Simulation summary

| Compound | System | Theory | Ionization potential [eV] |
|---|---|---|---|
| BeHg₄Te₅ | (010) thin film, with a thickness of about 9 Å, orientation given in the ordered crystal's own axes | r2SCAN | 5.14 |